| Compound | Space group | System | Theory | Remark | Result |
|---|---|---|---|---|---|
| IrIn<sub>3</sub> (110) surface | No. 62 | 8.3 Å thick film | HSE06 | - | D(E) averaged from about 0.2 eV below to about 0.2 eV above E<sub>F</sub> 0.302 states/eV per atom |
| Ni3Ti-type TiPt<sub>3</sub> | - | Na<sub>Pt</sub> (site 1 of 2), 8.33% Na-doped | optB86b-vdW | doubtful: the average over energy may be far from the value at the Fermi level itself, and can even change the other way | D(E) averaged from about 0.4 eV below to about 0.4 eV above E<sub>F</sub> 0.577 states/eV per atom |